Calculations on Mo2Ag2CuAl3 (space group P4mm) with r2SCAN yield a formation energy per atom of 0.10 eV/atom.
With SevenNet-0 (machine-learned potential), we obtain for Sr2CaBi2 (space group Cmc21) a formation energy per atom of -0.87 eV/atom.
Calculations on Mn2Co3Si (space group P-3m1) with PBEsol yield a formation energy per atom of -0.32 eV/atom.
With PBEsol, we obtain for Pb2Sn2Se3Te (space group P4mm) a formation energy per atom of -0.42 eV/atom.
Calculations on Rb4HfTe4 (space group I-42m) with MS-PBEl (remark: doubtful: it includes the strain energy of another functional's geometry) yield a formation energy per atom of -1.03 eV/atom.
With r²SCAN-L, we obtain for Rb2Cu6SnGe (space group R3m) (remark: doubtful: it includes the strain energy of another functional's geometry) a formation energy per atom of 0.15 eV/atom.
Calculations on V4Ga2GeC (space group P-3m1) with PBEsol yield a formation energy per atom of -0.34 eV/atom.
Calculations on Nb3FeCu (space group Fmmm) with SOGGA (remark: doubtful: it includes the strain energy of another functional's geometry) yield a formation energy per atom of 0.15 eV/atom.
Calculations on TlSbSe (space group Cm) with rev-vdW-DF2 yield a formation energy per atom of -0.16 eV/atom.
With LDA, we obtain for CaPbCl4 (space group C2/m) (remark: doubtful: it includes the strain energy of another functional's geometry) a formation energy per atom of -1.92 eV/atom.
Calculations on CrCo5 (space group P4/mmm) with r2SCAN (remark: doubtful) yield a formation energy per atom of 0.11 eV/atom.
With SevenNet-0 (machine-learned potential), we obtain for BaEu4Y4 (space group I4/mmm) a formation energy per atom of 0.13 eV/atom.
Calculations on HfZr2Se6 (space group P-31c) with SG4 (remark: doubtful: it includes the strain energy of another functional's geometry) yield a formation energy per atom of -1.33 eV/atom.
With LDA, we obtain for Al6TeSe2S3 (space group P3m1) a formation energy per atom of -0.72 eV/atom.
With BEEF-vdW, we obtain for In2WBr6 (space group Fm-3m) a formation energy per atom of -0.70 eV/atom.
With PBEsol, we obtain for Hf2VIn (space group P4/mmm) a formation energy per atom of -0.09 eV/atom.
With PBEsol, we obtain for HfMn3Ga8 (space group P3m1) a formation energy per atom of 0.12 eV/atom.
With PBEsol, we obtain for Pt5Cu3 (space group P4/mmm) a formation energy per atom of -0.09 eV/atom.
With r2SCAN, we obtain for WC (space group P2_13) a formation energy per atom of 0.77 eV/atom. In the lab, WC (P-6m2) shows a formation enthalpy of -40.2 kJ/mol (298 K).
With r2SCAN, we obtain for Co2N (space group Pnnm) a formation energy per atom of 0.19 eV/atom.
Calculations on CoPdSi (space group P4/nmm) with MACE-MPA-0 (machine-learned potential) yield a formation energy per atom of -0.41 eV/atom.
With RPA@r²SCAN, we obtain for Sc2PdCu (space group P4/mmm) a formation energy per atom of -0.60 eV/atom.
Calculations on UAu4Al (space group F-43m) with HSE06 yield a formation energy per atom of -0.16 eV/atom.
Calculations on MoCu (space group R-3m) with optB88-vdW (remark: doubtful: it includes the strain energy of another functional's geometry) yield a formation energy per atom of 0.34 eV/atom.
Calculations on Ru4Co5Ni (space group P-6m2) with MACE-MPA-0 (machine-learned potential) yield a formation energy per atom of 0.12 eV/atom.
Calculations on La3Cu2Sn4 (space group C2/m) with r2SCAN yield a formation energy per atom of -0.72 eV/atom.
Calculations on CaC4O4 (space group I4_1/amd) with MS0 (remark: doubtful: it includes the strain energy of another functional's geometry) yield a formation energy per atom of -1.22 eV/atom.
With PBEsol, we obtain for Cd2LuSbO6 (space group C2/m) a formation energy per atom of -1.92 eV/atom.
Calculations on NbPt5Pd2 (space group I4/mmm) with WC (remark: doubtful: it includes the strain energy of another functional's geometry) yield a formation energy per atom of -0.41 eV/atom.
With MACE-MPA-0+D3(BJ) (machine-learned potential), we obtain for Cs4Ag2AsP (space group Amm2) a formation energy per atom of -0.32 eV/atom.
Calculations on TiNbSi2As2 (space group P4mm) with revTPSS (remark: doubtful: it includes the strain energy of another functional's geometry) yield a formation energy per atom of -0.74 eV/atom.
With mBEEF, we obtain for Cs2SrF4 (space group I4/mmm) a formation energy per atom of -3.45 eV/atom.